Calculated properties

Formula & Space group & Case & Functional & Remark & Sharvin conductance per unit width [G₀/nm] & Ballistic conductance per unit cross-sectional area [×10¹⁵ S/m²] & Ballistic conductance per unit area normalised by its bulk value & Electrical conductivity normalized to the bulk value for the same constant relaxation time & Majority-spin ballistic conductance fraction G$_{maj}$/(G$_{maj}$ + G$_{min}$) [%] & G$_{bal}$/G$_{bal}$,clean along the same crystal direction \\
\hline
cubic CoSi & No. 198 & freestanding 0.62-nm-thick (110)-oriented thin film, 12 atomic layers, both faces Si-terminated and cut 0.58 Å above the next Co/Si layer, with 3.7 O atoms/nm² adsorbed in an ordered layer on the top face, 300 K, current along [1-10] & RPBE on rescaled r2SCAN geometries & not checked against measurements; functionals differ widely on its moments & 2.68 & 0.329 & 4.37 & 5.25 & 69 & 0.966 \\